First-principles data

At the r2SCAN+rVV10, from the Fermi surface level, tetragonal BaTaN2 [P4/nmm] shows a directionally averaged Drude plasma energy of 3.41 eV.

At the rev-vdW-DF2 level, orthorhombic sulfuryl dichloride [Fdd2] shows a mass density of 2.08 g cm⁻³ and a signed distance to the hull of all other phases (positive above) of -53 meV atom⁻¹.